Relaxed structures from a DFT study of B on Ga's site at the Sb core of the 90° Shockley partial in GaSb (F-43m)

They can include metastable forms and reference structures, such as a clean host or a free molecule. Learned potentials proposed many of the starting structures, and made any amorphous part.

The defect in the dipole's cell (BGa287Sb288, charge -2), relaxed in r2SCAN:
576
Lattice="21.2393 -21.3152 0.0118 23.7565 21.3152 -0.032 0 0 17.3492" pbc="T T T"
Sb 22.104 -18.213 0.011
Ga 24.58 -17.313 0.009
Sb 16.954 -14.667 0.007
Sb 24.479 -14.654 0.006
Ga 19.464 -13.768 0.012
Ga 26.945 -13.716 0
Sb 11.88 -11.132 0.017
Sb 19.44 -11.102 0.008
Sb 26.918 -11.074 -0.002
Ga 21.951 -10.211 0.007
Sb 29.433 -7.553 -0.006
Sb 21.998 -7.549 0.01
Ga 16.987 -6.658 0.001
Ga 31.924 -6.693 0.015
Ga 9.309 -6.631 0.01
Ga 24.51 -6.649 0.009
Sb 9.219 -3.964 0.013
Sb 17.117 -3.995 -0.003
Sb 24.65 -3.989 0.014
Sb 31.973 -4.048 0.008
Ga 4.153 -3.104 0.009
Ga 19.671 -3.114 0.007
Ga 27.17 -3.082 0.017
Sb 20.032 -0.466 0.012
Ga 1.234 0.445 0.032
Ga 22.557 0.445 0.009
Sb 38.314 3.019 0.002
Sb 22.848 3.097 0
Sb 15.508 3.233 -0.003
Ga 25.371 4.004 -0.002
Ga 40.81 3.983 -0.008
Ga 17.986 4.055 -0.001
Sb 33.099 6.547 0.019
Sb 18.058 6.687 -0.005
Sb 25.493 6.663 -0.006
Ga 28.015 7.545 -0.006
Ga 35.623 7.477 -0.001
Ga 20.543 7.563 -0.011
Sb 13.118 10.2 -0.017
Sb 20.572 10.208 -0.015
Sb 28.06 10.21 -0.011
Ga 15.615 11.033 -0.006
Ga 23.058 11.108 -0.017
Ga 30.58 11.092 -0.007
Sb 15.598 13.66 0.012
Sb 23.025 13.761 -0.024
Sb 30.558 13.762 -0.018
Ga 25.516 14.657 -0.022
Sb 3.778 -0.449 0.094
Ga 8.601 0.429 0.073
Ga 33.072 3.835 0.064
Ga 34.452 -3.209 0.157
Ga 14.946 0.672 0.344
Sb 34.872 -0.591 0.639
Ga 12.657 0.66 1.34
Sb 13.234 -3.871 1.999
Sb 37.547 -0.633 2.029
Sb 11.869 3.152 2.02
Sb 30.624 -11.085 2.144
Ga 13.177 -6.563 2.091
Ga 37.995 -3.248 2.137
Ga 15.864 -3.054 2.141
Ga 26.36 0.45 2.14
Ga 42.512 0.45 2.146
Ga 29.19 3.966 2.149
Ga 7.023 4.058 2.119
Ga 14.279 4.148 2.13
Ga 9.41 7.602 2.095
Sb 19.296 13.722 2.143
Ga 21.767 14.632 2.145
Sb 21.666 17.28 2.132
Ga 24.128 18.19 2.136
Sb 18.36 -18.215 2.184
Ga 20.85 -17.307 2.183
Sb 20.74 -14.65 2.177
Sb 28.184 -14.617 2.151
Ga 15.614 -13.861 2.177
Ga 23.235 -13.754 2.173
Sb 15.635 -11.155 2.168
Sb 23.209 -11.095 2.171
Ga 33.117 -10.255 2.163
Ga 10.624 -10.184 2.185
Ga 18.16 -10.235 2.178
Ga 25.702 -10.181 2.172
Sb 18.215 -7.555 2.186
Sb 33.113 -7.628 2.176
Sb 10.638 -7.482 2.173
Sb 25.754 -7.523 2.173
Ga 35.61 -6.848 2.21
Ga 20.746 -6.667 2.18
Ga 28.255 -6.615 2.166
Sb 5.461 -3.973 2.187
Sb 20.888 -4.001 2.189
Sb 28.406 -3.949 2.177
Ga 23.424 -3.094 2.179
Ga 7.968 -3.026 2.225
Ga 30.93 -3.045 2.201
Sb 16.415 -0.436 2.242
Sb 23.784 -0.447 2.175
Sb 31.493 -0.381 2.206
Ga 18.907 0.441 2.203
Ga 5.087 0.456 2.247
Sb 34.17 2.702 2.249
Sb 4.588 3.1 2.166
Sb 19.141 3.099 2.169
Sb 26.628 3.106 2.153
Ga 36.836 3.696 2.171
Ga 21.637 3.998 2.168
Sb 36.846 6.456 2.154
Sb 29.284 6.642 2.151
Sb 21.756 6.654 2.16
Sb 14.345 6.759 2.163
Ga 31.829 7.506 2.168
Ga 16.841 7.562 2.166
Ga 24.255 7.559 2.16
Sb 16.852 10.192 2.17
Sb 24.301 10.218 2.155
Sb 31.863 10.197 2.156
Ga 19.33 11.082 2.152
Ga 26.807 11.114 2.155
Sb 26.788 13.776 2.15
Ga 29.298 14.676 2.156
Sb 23.781 20.848 2.152
Sb 35.589 -4.244 2.274
Sb 7.679 -0.361 2.411
B 33.706 0.36 2.371
Sb 12.67 -0.385 3.87
Ga 12.084 -2.983 4.222
Sb 34.868 -0.484 4.234
Ga 10.665 4.111 4.218
Sb 10.65 6.74 4.246
Sb 22.12 -18.207 4.346
Ga 24.595 -17.301 4.348
Sb 16.94 -14.697 4.341
Sb 24.482 -14.648 4.34
Ga 19.452 -13.785 4.342
Ga 26.96 -13.744 4.334
Sb 11.877 -11.146 4.343
Sb 19.439 -11.12 4.339
Sb 26.927 -11.091 4.335
Ga 14.384 -10.189 4.322
Ga 21.951 -10.22 4.338
Ga 29.409 -10.194 4.319
Sb 22.005 -7.559 4.338
Sb 14.412 -7.488 4.298
Sb 29.436 -7.55 4.334
Ga 31.927 -6.697 4.343
Ga 16.957 -6.624 4.35
Ga 24.513 -6.645 4.337
Ga 9.391 -6.511 4.35
Sb 39.234 -4.091 4.315
Sb 24.66 -3.989 4.337
Ga 4.119 -3.121 4.344
Ga 19.63 -3.094 4.348
Ga 27.177 -3.08 4.338
Sb 3.761 -0.461 4.348
Sb 41.289 -0.486 4.28
Sb 27.561 -0.439 4.323
Ga 38.702 0.313 4.314
Ga 1.25 0.453 4.326
Ga 30.12 0.456 4.335
Sb 38.268 2.972 4.325
Sb 15.429 3.098 4.273
Sb 22.861 3.101 4.331
Sb 8.199 3.227 4.321
Ga 17.916 3.982 4.331
Ga 25.387 4.004 4.324
Ga 40.772 3.951 4.311
Sb 18.029 6.636 4.333
Sb 33.077 6.561 4.333
Sb 25.507 6.669 4.322
Ga 20.519 7.53 4.328
Ga 35.613 7.458 4.315
Ga 13.123 7.608 4.329
Ga 28.032 7.559 4.318
Sb 13.118 10.23 4.332
Sb 20.557 10.181 4.322
Sb 28.084 10.233 4.318
Ga 15.621 11.041 4.349
Ga 23.044 11.089 4.324
Ga 30.611 11.134 4.322
Sb 23.012 13.743 4.317
Sb 30.622 13.825 4.317
Ga 18.062 14.592 4.315
Ga 25.501 14.638 4.316
Sb 25.392 17.293 4.309
Ga 20.425 18.184 4.298
Sb 32.018 -4.057 4.364
Sb 17.054 -3.948 4.361
Sb 9.418 -3.798 4.354
Ga 34.463 -3.105 4.386
Sb 19.994 -0.446 4.421
Ga 15.155 0.425 4.39
Ga 22.546 0.447 4.358
Sb 30.397 3.102 4.36
Ga 32.997 3.863 4.37
Sb 15.607 13.661 4.37
Ga 8.791 0.66 4.686
Ga 11.074 0.65 5.691
Ga 42.529 0.43 6.442
Sb 11.813 3.143 6.366
Ga 9.423 7.587 6.434
Sb 18.342 -18.232 6.506
Ga 20.835 -17.32 6.511
Sb 20.731 -14.661 6.512
Sb 28.184 -14.608 6.516
Ga 15.635 -13.82 6.501
Ga 23.227 -13.765 6.51
Sb 15.647 -11.13 6.487
Sb 23.198 -11.105 6.508
Sb 30.634 -11.089 6.479
Ga 10.621 -10.193 6.509
Ga 18.171 -10.232 6.503
Ga 25.69 -10.195 6.499
Ga 33.118 -10.226 6.506
Sb 18.226 -7.561 6.498
Sb 33.121 -7.599 6.514
Sb 10.636 -7.491 6.513
Sb 25.732 -7.54 6.507
Ga 20.753 -6.672 6.501
Ga 35.598 -6.745 6.525
Ga 13.171 -6.57 6.486
Ga 28.23 -6.642 6.503
Sb 35.624 -4.125 6.536
Sb 5.434 -4.008 6.502
Sb 20.892 -4.011 6.498
Sb 28.352 -3.99 6.516
Sb 13.222 -3.875 6.477
Ga 38.064 -3.161 6.489
Ga 7.929 -3.055 6.502
Ga 23.424 -3.104 6.498
Ga 30.856 -3.103 6.52
Sb 37.51 -0.6 6.461
Sb 23.778 -0.456 6.5
Ga 26.298 0.469 6.47
Sb 4.588 3.112 6.507
Sb 19.118 3.087 6.504
Sb 26.601 3.119 6.504
Ga 36.905 3.813 6.497
Ga 14.298 4.007 6.458
Ga 21.629 3.982 6.496
Ga 29.142 4.014 6.515
Ga 7.033 4.07 6.517
Sb 36.876 6.531 6.488
Sb 21.751 6.643 6.496
Sb 14.324 6.657 6.477
Sb 29.267 6.673 6.5
Ga 16.812 7.529 6.502
Ga 24.255 7.542 6.493
Ga 31.82 7.506 6.499
Sb 16.84 10.169 6.517
Sb 24.298 10.202 6.491
Sb 31.859 10.197 6.491
Ga 19.324 11.062 6.491
Ga 26.804 11.094 6.488
Sb 19.297 13.704 6.482
Sb 26.776 13.755 6.483
Ga 21.765 14.634 6.487
Ga 29.283 14.647 6.481
Sb 21.666 17.286 6.476
Ga 24.133 18.198 6.481
Sb 23.833 20.861 6.478
Ga 15.816 -3.015 6.552
Sb 31.256 -0.471 6.552
Sb 7.339 -0.438 6.609
Ga 33.86 0.346 6.581
Ga 4.858 0.449 6.555
Ga 18.68 0.444 6.582
Sb 34.273 3.002 6.568
Sb 16.075 -0.353 6.737
Sb 11.075 -0.415 8.201
Ga 11.718 -3.011 8.547
Ga 38.874 0.371 8.473
Ga 29.41 -10.199 8.648
Sb 14.446 -7.535 8.632
Sb 41.377 -0.487 8.623
Ga 29.937 0.463 8.621
Sb 38.304 3 8.645
Ga 40.794 3.983 8.64
Ga 10.68 4.091 8.555
Sb 10.642 6.72 8.602
Ga 13.126 7.569 8.64
Sb 13.121 10.197 8.645
Sb 25.417 17.308 8.649
Ga 20.413 18.171 8.648
Sb 22.108 -18.215 8.683
Ga 24.582 -17.313 8.682
Sb 16.947 -14.669 8.672
Sb 24.48 -14.655 8.678
Ga 19.458 -13.77 8.678
Ga 26.946 -13.716 8.673
Sb 11.874 -11.127 8.683
Sb 19.434 -11.105 8.678
Sb 26.919 -11.074 8.671
Ga 14.396 -10.218 8.658
Ga 21.945 -10.215 8.675
Sb 21.986 -7.555 8.679
Sb 29.434 -7.556 8.667
Ga 16.984 -6.66 8.67
Ga 24.494 -6.657 8.674
Ga 31.925 -6.697 8.682
Ga 9.309 -6.632 8.683
Sb 31.995 -4.057 8.693
Sb 39.228 -4.122 8.65
Sb 9.219 -3.965 8.687
Sb 17.113 -3.996 8.666
Sb 24.618 -3.999 8.678
Ga 4.154 -3.109 8.688
Ga 19.667 -3.117 8.672
Ga 27.127 -3.093 8.67
Sb 20.024 -0.469 8.67
Sb 27.422 -0.442 8.669
Ga 1.247 0.444 8.719
Ga 8.601 0.428 8.749
Ga 22.544 0.448 8.653
Sb 8.262 3.108 8.655
Sb 22.845 3.098 8.672
Sb 30.389 3.096 8.678
Sb 15.512 3.233 8.67
Ga 32.99 3.918 8.718
Ga 25.367 4.003 8.675
Ga 17.99 4.053 8.673
Sb 33.062 6.604 8.691
Sb 18.061 6.687 8.673
Sb 25.495 6.662 8.669
Ga 35.606 7.483 8.651
Ga 20.547 7.562 8.667
Ga 28.016 7.55 8.675
Sb 20.572 10.207 8.666
Sb 28.059 10.212 8.666
Ga 15.603 11.071 8.677
Ga 23.06 11.103 8.661
Ga 30.583 11.082 8.667
Sb 15.576 13.707 8.695
Sb 23.026 13.756 8.656
Sb 30.56 13.755 8.657
Ga 18.059 14.567 8.653
Ga 25.517 14.652 8.655
Ga 34.491 -3.25 8.752
Sb 3.786 -0.452 8.778
Sb 34.885 -0.649 8.985
Ga 14.954 0.671 9.016
Ga 12.663 0.659 10.013
Sb 37.561 -0.605 10.537
Sb 13.237 -3.87 10.672
Sb 11.872 3.152 10.693
Sb 18.356 -18.209 10.836
Ga 20.848 -17.308 10.847
Sb 20.735 -14.654 10.844
Sb 28.184 -14.619 10.824
Ga 15.636 -13.822 10.844
Ga 23.229 -13.764 10.843
Sb 15.644 -11.129 10.838
Sb 23.195 -11.107 10.841
Sb 30.627 -11.089 10.814
Ga 33.128 -10.271 10.827
Ga 18.167 -10.224 10.85
Ga 25.685 -10.204 10.843
Sb 25.717 -7.552 10.842
Sb 33.124 -7.647 10.832
Sb 10.64 -7.479 10.846
Ga 28.213 -6.667 10.833
Ga 13.179 -6.561 10.763
Sb 28.312 -4.015 10.836
Ga 38.004 -3.2 10.797
Ga 15.869 -3.053 10.815
Ga 23.398 -3.101 10.848
Ga 30.807 -3.139 10.848
Sb 31.048 -0.483 10.802
Ga 26.21 0.47 10.834
Ga 42.499 0.455 10.808
Sb 4.588 3.099 10.841
Sb 19.143 3.093 10.843
Sb 26.603 3.112 10.848
Ga 36.902 3.814 10.81
Ga 21.638 3.993 10.846
Ga 7.023 4.056 10.793
Ga 14.281 4.149 10.803
Sb 36.868 6.533 10.814
Sb 21.759 6.65 10.837
Sb 29.274 6.657 10.848
Sb 14.345 6.761 10.835
Ga 9.411 7.599 10.766
Ga 16.839 7.571 10.839
Ga 24.259 7.555 10.839
Sb 16.846 10.205 10.844
Sb 24.304 10.215 10.833
Sb 31.862 10.201 10.845
Ga 19.33 11.082 10.838
Ga 26.808 11.115 10.835
Sb 19.292 13.723 10.835
Sb 26.79 13.776 10.828
Ga 21.764 14.632 10.824
Ga 29.303 14.671 10.833
Sb 21.663 17.282 10.815
Ga 24.128 18.19 10.816
Sb 23.772 20.847 10.831
Ga 10.623 -10.181 10.857
Sb 18.212 -7.548 10.858
Ga 35.597 -6.775 10.909
Ga 20.741 -6.668 10.851
Sb 5.465 -3.976 10.864
Sb 20.87 -4.004 10.86
Ga 7.972 -3.027 10.902
Sb 16.423 -0.436 10.917
Sb 23.686 -0.447 10.861
Ga 18.919 0.436 10.878
Ga 5.089 0.455 10.927
Sb 34.255 2.966 10.896
Ga 29.167 3.988 10.86
Ga 31.823 7.511 10.872
Sb 35.567 -4.147 10.969
Sb 7.681 -0.361 11.089
Ga 33.567 0.354 11.068
Sb 12.677 -0.385 12.546
Ga 38.632 0.41 12.837
Ga 12.089 -2.983 12.897
Sb 41.227 -0.471 12.923
Sb 15.428 3.099 12.949
Ga 10.666 4.112 12.892
Sb 10.65 6.741 12.92
Sb 22.109 -18.21 13.018
Ga 24.586 -17.31 13.021
Sb 16.954 -14.673 13.009
Sb 24.47 -14.66 13.013
Ga 19.464 -13.777 13.013
Ga 26.949 -13.766 13.007
Sb 11.88 -11.129 13.019
Sb 19.441 -11.113 13.012
Sb 26.904 -11.12 13.007
Ga 14.391 -10.177 12.998
Ga 21.949 -10.223 13.012
Ga 29.386 -10.245 12.991
Sb 21.992 -7.563 13.013
Sb 29.385 -7.614 13.001
Sb 14.414 -7.48 12.973
Ga 31.885 -6.831 12.998
Ga 24.495 -6.659 13.011
Ga 16.961 -6.619 13.026
Ga 9.396 -6.512 13.027
Sb 31.889 -4.217 12.994
Sb 39.204 -4.052 12.997
Sb 24.62 -4.003 13.011
Sb 17.055 -3.945 13.039
Sb 9.423 -3.798 13.029
Ga 4.122 -3.119 13.019
Ga 19.631 -3.095 13.031
Ga 27.126 -3.105 13.005
Sb 3.754 -0.46 13.025
Sb 27.391 -0.451 13.005
Ga 29.889 0.434 12.962
Ga 1.237 0.452 13.005
Sb 22.853 3.099 13.018
Sb 30.42 3.06 13.03
Sb 38.293 3.062 12.974
Sb 8.2 3.227 12.996
Ga 17.916 3.977 13.004
Ga 25.375 4.008 13.016
Ga 40.812 3.978 12.971
Sb 18.03 6.631 13.001
Sb 25.506 6.671 13.009
Ga 20.52 7.526 13.004
Ga 35.622 7.481 12.995
Ga 13.123 7.607 13.004
Ga 28.028 7.571 13.009
Sb 13.117 10.23 13.007
Sb 20.559 10.178 13
Sb 28.084 10.24 13.002
Ga 15.615 11.055 13.022
Ga 23.044 11.089 13
Ga 30.613 11.136 13.01
Sb 15.594 13.684 13.05
Sb 23.014 13.744 12.993
Sb 30.626 13.825 12.998
Ga 18.048 14.616 12.998
Ga 25.502 14.64 12.992
Sb 25.394 17.296 12.986
Ga 20.406 18.198 12.971
Ga 34.308 -3.276 13.149
Sb 19.984 -0.447 13.116
Ga 15.162 0.424 13.067
Ga 22.529 0.448 13.073
Ga 33.054 3.865 13.085
Sb 33.084 6.568 13.051
Ga 8.796 0.661 13.36
Sb 33.815 -0.681 13.603
Ga 11.077 0.651 14.365
Sb 31.223 -0.65 14.964
Sb 11.813 3.144 15.042
Ga 30.768 -3.247 15.148
Sb 37.657 -0.501 15.105
Ga 42.469 0.44 15.112
Ga 14.297 4.01 15.135
Ga 9.421 7.582 15.111
Sb 21.659 17.298 15.146
Sb 23.791 20.864 15.144
Sb 18.336 -18.22 15.184
Ga 20.834 -17.322 15.188
Sb 20.725 -14.662 15.188
Sb 28.181 -14.61 15.192
Ga 15.689 -13.767 15.179
Ga 23.222 -13.774 15.187
Sb 15.67 -11.091 15.165
Sb 23.187 -11.115 15.185
Sb 30.63 -11.096 15.158
Ga 10.625 -10.194 15.193
Ga 18.191 -10.21 15.18
Ga 25.677 -10.216 15.175
Ga 33.118 -10.236 15.188
Sb 25.707 -7.566 15.181
Sb 33.112 -7.611 15.195
Sb 10.639 -7.492 15.193
Sb 18.236 -7.545 15.177
Ga 35.595 -6.767 15.229
Ga 20.762 -6.663 15.184
Ga 28.201 -6.694 15.174
Ga 13.174 -6.569 15.166
Sb 28.275 -4.05 15.181
Sb 5.437 -4.004 15.176
Sb 20.898 -4.005 15.183
Sb 13.224 -3.874 15.155
Ga 37.962 -3.158 15.157
Ga 7.932 -3.054 15.176
Ga 23.43 -3.101 15.191
Ga 15.818 -3.015 15.232
Sb 23.787 -0.455 15.214
Ga 4.859 0.45 15.227
Ga 26.312 0.466 15.219
Sb 4.584 3.113 15.181
Sb 19.113 3.086 15.182
Sb 26.612 3.116 15.184
Ga 21.623 3.981 15.179
Ga 29.161 3.998 15.168
Ga 37.024 3.955 15.186
Ga 7.031 4.069 15.191
Sb 21.749 6.641 15.174
Sb 36.937 6.629 15.167
Sb 14.322 6.66 15.155
Sb 29.276 6.662 15.177
Ga 16.813 7.521 15.168
Ga 24.25 7.546 15.172
Ga 31.827 7.502 15.207
Sb 16.843 10.159 15.177
Sb 24.297 10.205 15.167
Sb 31.863 10.195 15.181
Ga 19.322 11.068 15.163
Ga 26.801 11.1 15.167
Sb 19.295 13.715 15.154
Sb 26.777 13.76 15.159
Ga 21.763 14.642 15.156
Ga 29.283 14.653 15.156
Ga 24.129 18.205 15.151
Sb 35.556 -4.136 15.286
Sb 7.34 -0.436 15.281
Ga 18.677 0.443 15.272
Sb 34.495 3.048 15.261
Sb 16.073 -0.353 15.42
Ga 35.197 0.468 15.541
Sb 11.074 -0.415 16.874
Ga 11.717 -3.011 17.223
Ga 10.678 4.092 17.23
Ga 14.401 -10.219 17.341
Ga 29.409 -10.197 17.327
Sb 14.449 -7.535 17.312
Sb 39.211 -4.085 17.306
Sb 27.647 -0.451 17.319
Sb 41.352 -0.478 17.318
Ga 30.278 0.435 17.328
Ga 38.835 0.38 17.29
Sb 8.261 3.109 17.33
Sb 30.461 3.091 17.304
Sb 10.641 6.72 17.28
Ga 13.123 7.571 17.32
Ga 18.056 14.59 17.317
Sb 25.416 17.312 17.319
Ga 20.409 18.179 17.318
